First-principles data

r2SCAN meta-GGA run on TiPt5 (Cmmm) finished: calculated band gap = 0.00 eV
DFT (PBEsol) run on Sn₃PdInNi₆Sb (Pmm2, orthorhombic) finished: calculated band gap = 0.00 eV
r2SCAN+D3(BJ) run on ZnMgO₂, (001)-oriented film, ≈12-Å-thick layer, film plane {110} in the underlying cubic frame finished: calculated band gap = 1.71 eV
DFT-LDA run on MnYCsBr₆ (112̄0) surface (P312, trigonal), 14.0 Å thick film finished: calculated band gap = 2.08 eV
HSE06 hybrid DFT run on Ti₂SrBaO₆ (Imm2, orthorhombic) finished: calculated band gap = 3.46 eV [expt.: Ba0.5Sr0.5TiO3 (alloy, Pm-3m): optical gap = 3.05 eV (film, spin-coated at 5500 rpm on Si(100), annealed 850 C, reflectance Tauc plot)]
HSE06 hybrid DFT run on Sn₄PtIrCaSr (Amm2, orthorhombic) finished: calculated band gap = 0.00 eV
PBEsol+DMFT run on ZnCo₃ (110) surface (P4/mmm, tetragonal), 5.3 Å thick film finished: calculated band gap = 0.00 eV
r2SCAN meta-GGA run on IrCo₃Ta₄Ge₄ (Pm, monoclinic) finished: calculated band gap = 0.00 eV
r2SCAN meta-GGA run on TiV2, (110) film, about 9 Å thick finished: calculated band gap = 0.00 eV
DFT (PBEsol) run on NbIr2Cu, (100) film, about 8 Å thick ({110} on the underlying tetragonal axes), with Pd for the outermost Cu finished: calculated band gap = 0.00 eV
DFT-LDA run on WRh (P4/mmm), (110) surface, 9.7 Å film finished: calculated band gap = 0.00 eV [expt.: bulk WRh (phase not stated): band gap = 0 eV (a metal, no gap)]
HSE06 hybrid DFT run on ZnNiPt₂ (I4/mmm, tetragonal) finished: calculated band gap = 0.00 eV
HSE06 hybrid DFT run on RbBS₂, (112̄0)-oriented film, thickness ≈ 8 Å, K substituted for the outermost Rb finished: calculated band gap = 3.87 eV
HSE06 hybrid DFT run on AuAg₂Na₃C₆ (C2/m, monoclinic) finished: calculated band gap = 2.09 eV
HSEsol run on Mg2AgInS4 (Cm) finished: calculated band gap = 1.62 eV
HSE06 hybrid DFT run on KAuBr3 (C2/m), (100) surface, 16.2 Å film finished: calculated band gap = 1.11 eV
HSE06 hybrid DFT run on Zn₄La₃Mg (101̄0) surface (R3̄m, rhombohedral), 4.4 Å thick film finished: calculated band gap = 0.00 eV
HSE06 hybrid DFT run on MgBaAsF (100) surface (P4/nmm, tetragonal), 6.5 Å thick film finished: calculated band gap = 1.48 eV
HSE06 hybrid DFT run on Cu₂Pd₆V (C2/m, monoclinic) finished: calculated band gap = 0.00 eV
PBEsol+D3(BJ) run on K2MgH4 (I4/mmm) finished: calculated band gap = 3.27 eV
HSE06 hybrid DFT run on Cr₃TiTa₂P₃ (Amm2, orthorhombic) finished: calculated band gap = 0.00 eV
r2SCAN+SOC run on CsC₂N₅ (C2/c, monoclinic) finished: calculated band gap = 4.69 eV
r2SCAN meta-GGA run on Cu2NiAu3Ag3In6 (R3) finished: calculated band gap = 0.00 eV
HISS run on CoLaSrH₆ (110) surface (F4̄3m, cubic), 5.1 Å thick film (remark: doubtful) finished: calculated band gap = 0.70 eV